Computed values

HSE06 on r2SCAN geometries predicts that an O atom (bonded to 3 In and 1 Zn; to 3 In without the defect; 2.84 Å from the defect) at an O vacancy with one H 4.1 Å away (charge -1; as H on metal; the missing O was bonded to 3 In and 1 Ga; the metals nearest to the vacant site are In at 1.6 Å, In at 1.7 Å, In at 2.5 Å, In at 3.3 Å and In at 3.4 Å) in amorphous 4:1:1 indium-gallium-zinc oxide (remark: such values missed their lab check; a learned potential made the glass; it may ionize in a larger cell; metals trap two of the electrons, and in HSE06 such forms are almost never as stable as charge +1) has an oxygen-17 quadrupolar coupling C_Q of -2.14 MHz.
HSE06 on r2SCAN geometries gives an O atom (bonded to 1 In, 1 Ga and 2 Zn; 3.24 Å from the defect) at interstitial H (charge -1; as H on metal; nearest metals In at 1.8 Å, Zn at 1.9 Å, Ga at 2.7 Å, Zn at 2.8 Å and In at 3.6 Å) in amorphous 2:1:2 indium-gallium-zinc oxide (remark: such values missed their lab check; a learned potential made the glass; usually not the lowest form at this charge; includes a lasting rearrangement of the glass) an oxygen-17 quadrupolar coupling C_Q of -4.09 MHz.
r2SCAN gives an O atom (bonded to 2 Ga and 1 Zn; 3.26 Å from the defect) at an O vacancy (charge +2; the missing O was bonded to 2 Ga and 1 Zn; nearest metals Ga at 1.9 Å, Ga at 2.0 Å, Zn at 2.0 Å, Zn at 3.2 Å and Ga at 3.3 Å) in amorphous Ga-Zn oxide (Ga:Zn = 2:1) (remark: such values missed their lab check; a learned potential made the glass; includes a lasting rearrangement of the glass) an oxygen-17 quadrupolar coupling C_Q of 4.76 MHz and an electric field gradient asymmetry parameter of 0.30.
HSE06 on r2SCAN geometries gives an O atom (bonded to 2 In and 1 Ga; 3.05 Å from the defect) at an O vacancy (charge 0; the missing O was bonded to 1 In and 2 Ga; nearest metals Ga at 1.4 Å, In at 1.9 Å, Ga at 2.2 Å, In at 3.6 Å and Ga at 3.7 Å) in amorphous In-Ga oxide (In:Ga = 1:1) (remark: such values missed their lab check; a learned potential made the glass) an oxygen-17 quadrupolar coupling C_Q of 2.28 MHz.
r2SCAN predicts that an O atom (bonded to 2 In and 2 Ga at 1.93 to 2.24 Å) in amorphous indium gallium oxide with an atomic In:Ga ratio of 1:5 (pristine, quenched model 8) (remark: such values missed their lab check; a learned potential made the glass) has an oxygen-17 quadrupolar coupling C_Q of -1.94 MHz and an electric field gradient asymmetry parameter of 0.51.
LAK on r2SCAN geometries gives an O atom (bonded to 2 In and 1 Zn; 2.87 Å from the defect) at interstitial H (charge -1; as H on metal; nearest metals Zn at 1.6 Å, In at 1.8 Å, Zn at 2.3 Å, Zn at 3.3 Å and In at 3.4 Å) in amorphous In-Zn oxide (In:Zn = 1:2) (remark: such values missed their lab check; a learned potential made the glass; usually not the lowest form at this charge) an oxygen-17 quadrupolar coupling C_Q of 4.50 MHz.
HSE06 on r2SCAN geometries gives an O atom (bonded to 3 Ga at 1.85 to 1.95 Å) (the 3rd highest in coupling of 4 such) in amorphous Ga₂O₃ (a-Ga₂O₃) (pristine, quenched model 7) (remark: such values missed their lab check; a learned potential made the glass) an oxygen-17 quadrupolar coupling C_Q of 5.57 MHz.
LAK on r2SCAN geometries gives an O atom (bonded to 1 In and 2 Ga; 3.84 Å from the defect) at interstitial H (charge +1; as a hydroxyl; nearest metals Ga at 2.3 Å, In at 2.6 Å, In at 2.8 Å, Ga at 3.1 Å and In at 3.2 Å) in amorphous 2:1:1 indium-gallium-zinc oxide (remark: such values missed their lab check; a learned potential made the glass; includes a lasting rearrangement of the glass) an oxygen-17 quadrupolar coupling C_Q of 5.70 MHz.
r2SCAN predicts that an O atom (bonded to 3 In; 2.77 Å from the defect) at an O vacancy with one H 2.7 Å away (charge -1; as H on metal; the missing O was bonded to 3 In and 1 Zn; the metals nearest to the vacant site are In at 1.5 Å, In at 2.1 Å, Zn at 2.2 Å, In at 2.4 Å and In at 3.7 Å) in amorphous indium zinc oxide with an atomic In:Zn ratio of 2:1 (remark: such values missed their lab check; a learned potential made the glass; it may ionize in a larger cell; metals trap two of the electrons, and in HSE06 such forms are almost never as stable as charge +1) has an oxygen-17 quadrupolar coupling C_Q of 4.18 MHz and an electric field gradient asymmetry parameter of 0.45.
HSE06 on r2SCAN geometries gives an O atom (bonded to 1 Ga and 3 Zn at 1.87 to 2.09 Å) in amorphous Ga-Zn oxide (Ga:Zn = 1:5) (defect-free, quenched sample 6) (remark: such values missed their lab check; a learned potential made the glass; the sign means little, as η is near 1) an oxygen-17 quadrupolar coupling C_Q of -3.29 MHz.
r2SCAN gives an O atom (bonded to 4 Zn; 3.43 Å from the defect) at an O vacancy with one H 2.9 Å away (charge -1; as H on metal; the missing O was bonded to 1 Ga and 3 Zn; the metals nearest to the vacant site are Zn at 1.7 Å, Ga at 1.7 Å, Zn at 1.7 Å, Zn at 2.6 Å and Zn at 2.9 Å) in amorphous 1:3:6 indium-gallium-zinc oxide (remark: such values missed their lab check; a learned potential made the glass; metals trap two of the electrons, and in HSE06 such forms are almost never as stable as charge +1; the sign means little, as η is near 1) an oxygen-17 quadrupolar coupling C_Q of 1.20 MHz and an electric field gradient asymmetry parameter of 0.93.
HSE06 on r2SCAN geometries predicts that an O atom (bonded to 2 Ga and 1 Zn; 2.84 Å from the defect) at an O vacancy (charge 0; the missing O was bonded to 3 Ga; nearest metals Ga at 1.5 Å, Ga at 1.6 Å, Ga at 2.3 Å, Ga at 3.4 Å and Ga at 3.4 Å) in amorphous gallium zinc oxide with an atomic Ga:Zn ratio of 5:1 (remark: such values missed their lab check; a learned potential made the glass) has an oxygen-17 quadrupolar coupling C_Q of 5.24 MHz.
r2SCAN predicts that an O atom (bonded to 2 In and 2 Zn; 2.74 Å from the defect) at an O vacancy with one H 2.5 Å away (charge -1; as H on metal; the missing O was bonded to 3 In; the metals nearest to the vacant site are In at 1.9 Å, In at 2.2 Å, In at 2.4 Å, In at 2.5 Å and Ga at 3.6 Å) in amorphous In-Ga-Zn oxide (In:Ga:Zn = 5:1:6) (remark: such values missed their lab check; a learned potential made the glass; it may ionize in a larger cell; metals trap two of the electrons, and in HSE06 such forms are almost never as stable as charge +1; includes a lasting rearrangement of the glass) has an oxygen-17 quadrupolar coupling C_Q of 1.13 MHz and an electric field gradient asymmetry parameter of 0.54.
HSE06 on r2SCAN geometries predicts that an O atom (bonded to 1 In and 2 Ga; 3.14 Å from the defect) at an O vacancy holding one H (charge -1; as H on metal; the missing O was bonded to 2 Ga and 1 Zn; nearest metals Ga at 1.5 Å, Ga at 1.5 Å, Zn at 2.0 Å, Zn at 3.8 Å and In at 3.8 Å) in amorphous InGaZnO₄ (a-InGaZnO₄) (remark: such values missed their lab check; a learned potential made the glass; metals trap two of the electrons, and in HSE06 such forms are almost never as stable as charge +1) has an oxygen-17 quadrupolar coupling C_Q of 5.91 MHz.
HSE06 on r2SCAN geometries gives an O atom (bonded to 1 In and 2 Ga; 2.49 Å from the defect) at interstitial H (charge -1; as H on metal; nearest metals In at 1.8 Å, Ga at 1.9 Å, Ga at 2.6 Å, In at 2.7 Å and Ga at 3.2 Å) in amorphous indium gallium oxide with an atomic In:Ga ratio of 1:2 (remark: such values missed their lab check; a learned potential made the glass; usually not the lowest form at this charge) an oxygen-17 quadrupolar coupling C_Q of 4.39 MHz.
LAK on r2SCAN geometries gives an O atom (neighbours Ga at 1.82 Å (which has 4 O), Zn at 1.90 Å (4 O), In at 2.18 Å (5 O); 3.05 Å from the defect) at an O vacancy (charge 0; the missing O was bonded to 2 Ga and 1 Zn; nearest metals Ga at 1.7 Å, Ga at 1.7 Å, Zn at 2.8 Å, Ga at 3.2 Å and Ga at 3.3 Å) in amorphous In-Ga-Zn oxide (In:Ga:Zn = 1:3:2) (remark: such values missed their lab check; a learned potential made the glass) an oxygen-17 quadrupolar coupling C_Q of 4.66 MHz and an electric field gradient asymmetry parameter of 0.66.